{"formula": "(130) La₄N₃F surface", "sg": "Cmmm", "xc": "r2SCAN+rVV10", "surface energy [J/m2]": 1.1}